Computed values

Calculations on BaClPSn (No. 160) with GGA-PBEsol yield an elastic constant C13 of 15.50 GPa, an elastic constant C33 of 28.40 GPa and an elastic constant C44 of 15.31 GPa.
Calculations on InLiS2 (No. 156) with GGA-PBEsol yield an elastic constant C13 of 19.94 GPa, an elastic constant C33 of 49.70 GPa, an elastic constant C44 of 10.16 GPa, a Poisson's ratio (Hill average) of 0.327, a longitudinal speed of sound in a polycrystal of 4.025 km/s and a transverse speed of sound in a polycrystal of 2.041 km/s.
With GGA-PBEsol, we obtain for O4ScTa (No. 119) an elastic constant C13 of 123.9 GPa, an elastic constant C33 of 188.9 GPa, an elastic constant C44 of 32.50 GPa, a Poisson's ratio (Hill average) of 0.358, a longitudinal speed of sound in a polycrystal of 6.408 km/s and a transverse speed of sound in a polycrystal of 3.012 km/s.
With GGA-PBE, we obtain for Al3PAs2 (P3m1) an elastic constant C13 of 35.88 GPa, an elastic constant C33 of 144.8 GPa, an elastic constant C44 of 37.20 GPa, a Poisson's ratio (Hill average) of 0.256, a Vickers hardness (empirical estimate) of 6.360 GPa and a longitudinal speed of sound in a polycrystal of 6.327 km/s.
Calculations on S3SeZr2 (No. 156) with r²SCAN+rVV10 yield an elastic constant C13 of 8.71 GPa, an elastic constant C33 of 36.76 GPa, an elastic constant C44 of 10.12 GPa and a Poisson's ratio (Hill average) of 0.222.
Calculations on BrCl4Li5 (No. 139) with GGA-PBEsol yield an elastic constant C13 of 19.82 GPa, an elastic constant C33 of 59.98 GPa and an elastic constant C44 of 23.75 GPa.
Calculations on AlGa4Sb5 (No. 119) with DFT-LDA yield an elastic constant C13 of 40.03 GPa, an elastic constant C33 of 88.08 GPa, an elastic constant C44 of 42.59 GPa, a Poisson's ratio (Hill average) of 0.247, a Vickers hardness (empirical estimate) of 5.148 GPa and a longitudinal speed of sound in a polycrystal of 4.319 km/s.
Calculations on Al4S3Se (No. 156) with PBE+D3(BJ) yield an elastic constant C13 of 9.79 GPa, an elastic constant C33 of 38.78 GPa, an elastic constant C44 of 9.07 GPa and a Poisson's ratio (Hill average) of 0.249.
With WC, we obtain for MoN2Ti (No. 187) an elastic constant C13 of 144.2 GPa, an elastic constant C33 of 570.3 GPa, an elastic constant C44 of 86.17 GPa and a Poisson's ratio (Hill average) of 0.391.
Calculations on CdMg (No. 187) (on the lattice of CdZn) with DFT-LDA yield an elastic constant C13 of 75.25 GPa, an elastic constant C33 of 110.4 GPa, an elastic constant C44 of 28.91 GPa, a Poisson's ratio (Hill average) of 0.338, a longitudinal speed of sound in a polycrystal of 4.973 km/s and a transverse speed of sound in a polycrystal of 2.458 km/s.
Calculations on Ge2Sc2Te5 (No. 164) with DFT-LDA yield an elastic constant C13 of 21.73 GPa, an elastic constant C33 of 61.58 GPa and an elastic constant C44 of 19.94 GPa.
With r2SCAN meta-GGA, we obtain for HfNbC2 (P4/mmm) an elastic constant C13 of 130.4 GPa, an elastic constant C33 of 590.2 GPa, an elastic constant C44 of 187.8 GPa, a Poisson's ratio (Hill average) of 0.209, a longitudinal speed of sound in a polycrystal of 7.329 km/s and a transverse speed of sound in a polycrystal of 4.446 km/s.